According to HSE06 hybrid DFT, C$_{4}$Hf$_{2}$SiTi in P3m1 has a ΔH$_{f}$ of -0.20 eV per atom.